Simulation summary

crystal	symmetry	theory	a [Å]	cell length b [Å]	lattice parameter c [Å]
CdCaSi2O6	C2/c	r²SCAN	10.09	9.430	5.275